DFT results

When Pb₂ZrSnO₆ (Pmm2) is calculated with DFT (r2SCAN), the hole conductivity effective mass (directional harmonic mean) is 0.652 m_e.
When YSc₂N₃ (Immm) is calculated with DFT (PBEsol) (remark: doubtful: it includes the strain energy of another functional's geometry), the E_f is -2.0 eV per atom.
When a free-standing 2D crystal of ordered HfSe₁.₅S₀.₅ (-0.8% uniaxial strain along the shortest lattice vector) is calculated with DFT (PBEsol), the me* is 0.30 m_e.
We ran vdW-DF-cx on PtO2 (Fm-3m) and found that its mean density of states in a window of roughly ±0.2 eV centred on EF is 0.528 states/eV per atom, its average electron speed at the Fermi level is 4.944 10⁵ m/s and its total energy with respect to the rutile-type structure is 322.2 meV/atom.
When TiTa₃NbC₅ (R3m) ((101̄0) plane strained biaxially by +0.75%) is calculated with SevenNet-l3i5 (machine-learned potential), the mean atomic volume is 11 Å^3/atom.
We ran DFT (PBE) on CuAu-ordered In₀.₅Ga₀.₅Sb (P4̄m2) ((110) plane strained biaxially by -1.5%) and found that its cell length a is 4.539 Å, its lattice parameter c is 6.347 Å, its crystal density is 5.438 g/cm3, its mean NN distance is 2.740 Å, its smallest first-neighbour distance of indium is 2.832 Å and its longest In bond length in the first coordination shell is 2.832 Å.
We ran PW91 on cubic BaTiO3 (Pm-3m) and found that its isotropic shear modulus μ (Hill approximation) is 107.3 GPa, its E_Hill is 264.8 GPa, its second-order elastic constant C11 is 286.0 GPa, its second-order elastic constant C12 is 106.4 GPa and its second-order elastic constant C44 is 120.8 GPa. As measured, it has a Young's modulus of 120 GPa (cubic, ceramic, above Tc), a C11 of 214 GPa (cubic), a C12 of 140 GPa (cubic) and a C44 of 119 GPa (cubic). As measured, BaTiO3 (tetragonal, P4mm) has a shear modulus of 67 GPa (293 K, polycrystal average from single-crystal data).
We ran DFT (PBEsol) on LiCu4PBi2 (P4/mmm) and found that its cell length a is 3.652 Å, its lattice parameter c is 12.41 Å, its crystal density is 7.126 g/cm3 and its mean NN distance is 2.463 Å.